Simulation summary

Within HSE06, CdPb3S3Se (R3m) is found to have a formation energy of -0.58 eV/atom.
Mg3Pt6CoNi2 (C2/m) was studied in GAM (remark: doubtful: it relaxed to a cell whose proportions differ from the given one's by over 8%), where its formation energy equals -0.33 eV/atom.
VAu5 (P2/m) was studied in PBEsol, where its formation energy equals 0.02 eV/atom.
CaTlSbBr2F4 (C2) was studied in PBEsol, where its formation energy equals -2.20 eV/atom.
Ta2V2WCr (P4mm) was studied in PBEsol, where its formation energy equals -0.01 eV/atom.
Within r2SCAN-L, AgGaSTe (I212121) (remark: doubtful: it includes the strain energy of another functional's geometry) is found to have a formation energy of -0.44 eV/atom.
SrTeF6 (Fm-3m) was studied in WC, where its formation energy equals -2.75 eV/atom.
BaMgZn2 (Fm-3m) was studied in MACE-MPA-0 (machine-learned potential), where its formation energy equals -0.08 eV/atom.
CaGeF6 (Fm-3m) was studied in vdW-DF2, where its formation energy equals -3.19 eV/atom.
WMoN (P4/nmm) was studied in r2SCAN+SOC, where its formation energy equals -0.16 eV/atom.
Within PET-OMAD-S (machine-learned potential), Al2TeSe4 (I4/m) is found to have a formation energy of -0.59 eV/atom.
Within vdW-DF2, YCuZn (C2/m) is found to have a formation energy of -0.38 eV/atom.